Computed values

[r2SCAN+rVV10] tantalum dioxide (100) (P42/mnm)/tin monosulfide (100) (Pnma) interface: shortest film–substrate distance = 2.80 angstrom, interface dipole Δ = 0.201 eV
[r2SCAN+rVV10] Ba3SnO (110) (Pm-3m)/lanthanum (100) (Fm-3m) interface: work of separation per unit area = 0.986 J/m2, shortest film–substrate distance = 2.28 angstrom, Φ(Ba3SnO) − Φ(La) = -1.10 eV
[r2SCAN+rVV10] zirconium silicate (100) (I41/amd)/germanium telluride (11-20) (R3m) interface: work of separation per unit area = 0.697 J/m2, shortest film–substrate distance = 2.04 angstrom, interface dipole Δ = -0.147 eV
[r2SCAN+rVV10 with HSE06 band edges] titanium nitride (100) (Fm-3m)/silica (001) (P41212) (remark: this method failed a lab check: a barrier's change between two metals on one substrate): n-type barrier height = 3.23 eV, p-type barrier height = 4.32 eV
[r2SCAN] SiGe (100)–lutetium monosilicide interface: interface energy = 0.872 J/m2
[r2SCAN+rVV10 with HSE06 band edges] sodium chloride (110) (Fm-3m)/beryllium fluoride (10-11) (P3121) junction: ΔEv (NaCl relative to BeF2) = 4.43 eV, ΔEc (NaCl relative to BeF2) = 0.0522 eV
[r2SCAN+rVV10] interface between yttrium (0001) and calcium fluoride (110): interfacial distance = 2.55 angstrom
[r2SCAN] Hf3Ta5C4 [Pmc21]: ρ = 14.09 g/cc, formation energy with respect to competing phases = 72 meV/atom, E_coh = 8.11 eV per atom, Fermi-level density of states = 0.45 per eV per atom